Calculated properties

crystal, symmetry, method, formation energy per atom [eV/atom]
Y2Co2Si2C, C2/m, r2SCAN, -0.68
Ca4SiP4, P-43n, r2SCAN, -1.23